PBEsol+SOC predicts that a neutral V_Zr center (8-fold site) in Zr3TiO8 (I-42m) (24-atom simulation cell) has a net spin moment of the cell of 3.999 μB, a largest spin moment on one atom of 0.543 μB and a largest orbital moment on one atom, in size of 0.004 μB.
PBE0-1/3 gives a neutral V_Sr center (site 1 of 2) in Sr4RuGaO8 (Cmmm) (28-atom simulation cell) (remark: not the ground state) a net spin moment of the cell of 4 μB.